First-principles data

Calculations on the tetragonal As1 Ca1 K1 (100) surface in P4/nmm, no. 129 (7.6 Å film) with HSE03 yield a VBM depth below vacuum of 3.71 eV. Calculations on the (100) surface of Pb3Sn2S4Se in I4mm (8.3 Å film) with HSE (remark: doubtful: the cells may differ in a second way, such as a distortion that only some of them made, so their differences needn't come from the stated change) yield a VBM depth below vacuum of 4.69 eV. With rMS-RPBEl, we obtain for a two-dimensional crystal of monoclinic Br6 Ge1 Mn2 in C2/m, no. 12 (2 layers) a VBM depth below vacuum of 6.14 eV. With mBEEF, we obtain for the monoclinic Cd1 H1 K2 Sb1 (010) surface in P2_1/m, no. 11 (7.2 Å film) a VBM depth below vacuum of 3.60 eV. With HSE06+D3(BJ), we obtain for a two-dimensional crystal of monoclinic Hf1 S8 V2 Zr1 in C2/m, no. 12 (2 layers) a VBM depth below vacuum of 6.69 eV. With HSE12s, we obtain for a two-dimensional crystal of S3 Ti1 a VBM depth below vacuum of 5.82 eV. Calculations on the tetragonal Cu1 F1 S1 Sr1 (100) surface in P4/nmm, no. 129 (9.7 Å film) with HISS yield a VBM depth below vacuum of 4.79 eV. Calculations on a two-dimensional crystal of monoclinic Bi2 Sb4 Se4 Te5 in Cm, no. 8 (1 layer) with HSE06+D3(BJ) (remark: doubtful) yield a VBM depth below vacuum of 5.28 eV.